CsPdCl$_3$ (Ibam, #72), p-type conduction | r2SCAN+SOC (remark: The undoped crystal's own electrons and holes change the coefficient by 10 μV/K or more up to 10¹⁸ per cm³ at 900 K, and the second set's often at heavier doping and lower temperature too. Those values hang on the gap, and on giving electrons and holes the same relaxation time. r2SCAN usually makes a gap too narrow. HSE06 gives these bands a gap of 3.05 eV; The holes are so heavy that they may hop rather than move in bands, which the calculation assumes) | Seebeck coefficient at 900 K (doping 1e+18 per cm³): 787 μV/K | Seebeck coefficient at 900 K (doping 1e+19 per cm³): 627 μV/K | Seebeck coefficient at 900 K (doping 1e+20 per cm³): 429 μV/K | Seebeck coefficient at 900 K (doping 1e+21 per cm³): 234 μV/K
BiS$_2$ (C2/m, #12), electron carriers | r2SCAN+SOC (remark: The undoped crystal's own electrons and holes change the coefficient by 10 μV/K or more up to 10¹⁸ per cm³ at 900 K, and the second set's often at heavier doping and lower temperature too. Those values hang on the gap, and on giving electrons and holes the same relaxation time. r2SCAN usually makes a gap too narrow. HSE06 gives these bands a gap of 1.23 eV) | Seebeck coefficient at 900 K (doping 1e+18 per cm³): -369 μV/K | Seebeck coefficient at 900 K (doping 1e+19 per cm³): -451 μV/K | Seebeck coefficient at 900 K (doping 1e+20 per cm³): -270 μV/K | Seebeck coefficient at 900 K (doping 1e+21 per cm³): -113 μV/K
MgS$_2$ (Pa$\bar{3}$, #205), electron carriers | r2SCAN+SOC | Seebeck coefficient at 900 K (doping 1e+18 per cm³): -809 μV/K | Seebeck coefficient at 900 K (doping 1e+19 per cm³): -610 μV/K | Seebeck coefficient at 900 K (doping 1e+20 per cm³): -413 μV/K | Seebeck coefficient at 900 K (doping 1e+21 per cm³): -220 μV/K
AgAlSeS (I2$_1$2$_1$2$_1$, #24), p-type conduction | r2SCAN+SOC | Seebeck coefficient at 900 K (doping 1e+18 per cm³): 809 μV/K | Seebeck coefficient at 900 K (doping 1e+19 per cm³): 610 μV/K | Seebeck coefficient at 900 K (doping 1e+20 per cm³): 412 μV/K | Seebeck coefficient at 900 K (doping 1e+21 per cm³): 218 μV/K
WMo$_2$Te$_2$Se$_4$ (P3m1, #156), electron carriers | r2SCAN+SOC (remark: The undoped crystal's own electrons and holes change the coefficient by 10 μV/K or more up to 10¹⁸ per cm³ at 600 K and up to 10¹⁹ at 900 K, and the second set's often at heavier doping and lower temperature too. Those values hang on the gap, and on giving electrons and holes the same relaxation time. r2SCAN usually makes a gap too narrow. HSE06 gives these bands a gap of 0.69 eV) | Seebeck coefficient at 900 K (doping 1e+18 per cm³): -164 μV/K | Seebeck coefficient at 900 K (doping 1e+19 per cm³): -284 μV/K | Seebeck coefficient at 900 K (doping 1e+20 per cm³): -250 μV/K | Seebeck coefficient at 900 K (doping 1e+21 per cm³): -116 μV/K
ordered Hf$_{0.25}$Zr$_{0.75}$S$_2$ (R$\bar{3}$m, #166), electron carriers | r2SCAN+SOC (remark: The undoped crystal's own electrons and holes change the coefficient by 10 μV/K or more up to 10¹⁸ per cm³ at 900 K, and the second set's often at heavier doping and lower temperature too. Those values hang on the gap, and on giving electrons and holes the same relaxation time. r2SCAN usually makes a gap too narrow. HSE06 gives these bands a gap of 1.60 eV) | Seebeck coefficient at 900 K (doping 1e+18 per cm³): -635 μV/K | Seebeck coefficient at 900 K (doping 1e+19 per cm³): -499 μV/K | Seebeck coefficient at 900 K (doping 1e+20 per cm³): -305 μV/K | Seebeck coefficient at 900 K (doping 1e+21 per cm³): -131 μV/K
AgAuS (P2$_1$/m, #11), p-type conduction | HSE06+SOC | Seebeck coefficient at 900 K (doping 1e+18 per cm³): 402 μV/K | Seebeck coefficient at 900 K (doping 1e+19 per cm³): 408 μV/K | Seebeck coefficient at 900 K (doping 1e+20 per cm³): 223 μV/K | Seebeck coefficient at 900 K (doping 1e+21 per cm³): 89 μV/K
BaGeOF$_4$ (Pbcm, #57), p-type conduction | r2SCAN+SOC | Seebeck coefficient at 900 K (doping 1e+18 per cm³): 767 μV/K | Seebeck coefficient at 900 K (doping 1e+19 per cm³): 568 μV/K | Seebeck coefficient at 900 K (doping 1e+20 per cm³): 369 μV/K | Seebeck coefficient at 900 K (doping 1e+21 per cm³): 164 μV/K